formula, symmetry, system, experiment, functional, remark, result
Fe2CoNi, P4/mmm, "(110) surface, 6.1 Å film", -, DFT (PBEsol), "doubtful: the cells may differ in a second way, such as a distortion that only some of them made, so their differences needn't come from the stated change", mean density of states in a window of roughly ±0.2 eV centred on EF 0.921 states/eV per atom; spin polarization near EF -65.78 %
TiS, -, "(10-10) film, about 8 Å thick, with O for the outermost S", -, DFT (PBE), -, mean density of states in a window of roughly ±0.2 eV centred on EF 1.041 states/eV per atom
ZrTe₂, No. 164, "two-dimensional crystal, 1L nanosheet", -, DFT-LDA, -, mean density of states in a window of roughly ±0.2 eV centred on EF 0.351 states/eV per atom
dhcp Co, -, -, "Co (phase not stated): ordered moment = 1.71 μB (for Co, net of 3d and 4s parts, neutron diffraction)", DFT (PBEsol), -, mean density of states in a window of roughly ±0.2 eV centred on EF 0.866 states/eV per atom; spin polarization near EF -64.91 %; maximum spin magnetic moment on a single atom 1.694 μ_B
Co₂CuAl, -, "film with its surfaces parallel to the (001) planes, thickness ≈ 8 Å, indices referred to the ordered cell", -, WC, -, mean density of states in a window of roughly ±0.2 eV centred on EF 1.026 states/eV per atom; spin polarization near EF -47.26 %; maximum spin magnetic moment on a single atom 1.360 μ_B
HfZrSe₂Te₂, No. 10, -, -, LDA+SOC, -, mean density of states in a window of roughly ±0.2 eV centred on EF 0.203 states/eV per atom
Ru₃Ga, No. 139, "(1 0 0) facet, film thickness 3.7 Å", -, DFT (PBEsol), -, mean density of states in a window of roughly ±0.2 eV centred on EF 0.852 states/eV per atom
gamma-TiCu, -, "(0 0 1) facet, film thickness 17.5 Å", -, DFT-LDA, -, mean density of states in a window of roughly ±0.2 eV centred on EF 0.917 states/eV per atom
GdPt₃, -, "film with its surfaces parallel to the (111) planes, film thickness ~9 Å", -, DFT (PBEsol), -, mean density of states in a window of roughly ±0.2 eV centred on EF 0.920 states/eV per atom; spin polarization near EF -1.09 %; maximum spin magnetic moment on a single atom 6.930 μ_B
CeFeSi, P4/nmm, "(100) surface, 8.0 Å film", -, DFT (PBEsol), "doubtful: the average over energy may be far from the value at the Fermi level itself, and can even change the other way", mean density of states in a window of roughly ±0.2 eV centred on EF 1.259 states/eV per atom
ZrTaMo, No. 65, -, -, WC, -, mean density of states in a window of roughly ±0.2 eV centred on EF 1.147 states/eV per atom
SrAl₂Si₂, No. 164, "(112̄0) facet, film thickness 6.3 Å", -, DFT (PBEsol), -, mean density of states in a window of roughly ±0.2 eV centred on EF 0.260 states/eV per atom
Cu, -, "film with its surfaces parallel to the (111) planes, around 10 angstroms thick, outermost copper swapped out for silver", -, DFT (PBEsol), -, mean density of states in a window of roughly ±0.2 eV centred on EF 0.290 states/eV per atom
LaCo₂Ge₂, No. 139, -, -, DFT (r2SCAN), -, mean density of states in a window of roughly ±0.2 eV centred on EF 0.734 states/eV per atom
InGaBi₂, No. 115, -, -, DFT (PBEsol), doubtful, mean density of states in a window of roughly ±0.2 eV centred on EF 0.251 states/eV per atom
BaMn₂As₂, No. 139, "(1 0 1) facet, film thickness 3.7 Å", -, DFT (PBE), not the ground state, mean density of states in a window of roughly ±0.2 eV centred on EF 0.778 states/eV per atom; spin polarization near EF -17.49 %; maximum spin magnetic moment on a single atom 3.021 μ_B
PtPdGeSi, Pmn21, "(100) surface, 7.1 Å film", -, DFT-LDA, -, mean density of states in a window of roughly ±0.2 eV centred on EF 0.399 states/eV per atom
Ru2Si, Pnma, "(001) surface, 14.8 Å film", -, DFT (PBE), -, mean density of states in a window of roughly ±0.2 eV centred on EF 0.830 states/eV per atom
NaAlGe, No. 129, "(1 0 0) facet, film thickness 10.4 Å", -, DFT (r2SCAN), -, mean density of states in a window of roughly ±0.2 eV centred on EF 0.149 states/eV per atom
NbMo₅, -, "film with its surfaces parallel to the (100) planes, t_film ≈ 8 Å, surface ∥ parent {111}_cubic", -, DFT (PBE), -, mean density of states in a window of roughly ±0.2 eV centred on EF 0.860 states/eV per atom
WMo, No. 11, "(0 0 1) facet, film thickness 15.6 Å", -, DFT (PBE), -, mean density of states in a window of roughly ±0.2 eV centred on EF 0.644 states/eV per atom
CoNiGe2, Pmc21, -, -, rev-vdW-DF2, -, mean density of states in a window of roughly ±0.2 eV centred on EF 0.372 states/eV per atom
L11 CoPt, No. 166, "(101̄0) facet, film thickness 3.9 Å", -, DFT (PBE), -, mean density of states in a window of roughly ±0.2 eV centred on EF 1.399 states/eV per atom; spin polarization near EF -70.94 %; maximum spin magnetic moment on a single atom 2.057 μ_B
CrSi2-type TaGe₂, -, "(0001) facet, film thickness 13.6 Å", -, DFT (r2SCAN), -, mean density of states in a window of roughly ±0.2 eV centred on EF 0.591 states/eV per atom
HfTiN2, P4/mmm, "(110) surface, 6.6 Å film", -, DFT (PBE), "doubtful: the k-mesh, or the interpolation on it, may be too coarse", mean density of states in a window of roughly ±0.2 eV centred on EF 0.434 states/eV per atom
B2 NiAl, Pm-3m, "(110) surface, 22.3 Å film", -, WC, -, mean density of states in a window of roughly ±0.2 eV centred on EF 0.442 states/eV per atom
orthorhombic Co₂Si, -, "(1 0 0) facet, film thickness 9.6 Å", -, DFT (r2SCAN), -, mean density of states in a window of roughly ±0.2 eV centred on EF 0.683 states/eV per atom; spin polarization near EF -46.50 %; maximum spin magnetic moment on a single atom 1.911 μ_B
TaSTe, No. 160, "two-dimensional crystal, 3-layer-thick film", -, PBE+D3(BJ), -, mean density of states in a window of roughly ±0.2 eV centred on EF 0.984 states/eV per atom
rutile VO₂, -, -, -, DFT (PBE), -, mean density of states in a window of roughly ±0.2 eV centred on EF 0.484 states/eV per atom; spin polarization near EF 91.77 %; maximum spin magnetic moment on a single atom 1.039 μ_B
Nb₂AsP, No. 44, "(0 1 0) facet, film thickness 6.8 Å", -, DFT (PBEsol), -, mean density of states in a window of roughly ±0.2 eV centred on EF 0.581 states/eV per atom
VNbC₂, No. 187, "(112̄0) facet, film thickness 9.1 Å", -, DFT (PBEsol), -, mean density of states in a window of roughly ±0.2 eV centred on EF 0.646 states/eV per atom
WTi₅C₆, No. 12, "(1 0 0) facet, film thickness 19.2 Å", -, DFT (r2SCAN), -, mean density of states in a window of roughly ±0.2 eV centred on EF 0.235 states/eV per atom